First-principles data

Calculations on NaTi2Cl6 (Fdd2, #43) with DFT (PBE) yield a magnetic moment of 0.33 μB/atom. Calculations on tetragonal YO(OH) with DFT (PBE) yield a magnetic moment of 0.00 μB/atom. Calculations on Ba2AlRuO6 (Fm-3m, #225) with DFT (r2SCAN) yield a density of 6.73 g cm⁻³ and an energy above the lowest-energy combination of other phases of 9 meV atom⁻¹. Calculations on NiGeTeO6 (R3) with DFT (r2SCAN) yield a ΔHf of -1.22 eV per atom.